DFT results

compound	symmetry	theory	volume [Å³ per atom]
BiCrSrBaO6	F-43m	PBE	14.6
NbTa3N4	Cm	PBEsol	10.5
Rb3CrF6	I4/mmm	PBEsol	19.1
Pb2ZrTiO6 (lead zirconate titanate 50/50)	R3m	PET-OMat-S (machine-learned potential)	13.9